r2SCAN+rVV10 run on SrLaZnRuO6 (Pc) finished: bulk modulus = 162 GPa
r2SCAN run on Y2Al3Si2 (C2/m) finished: bulk modulus = 92 GPa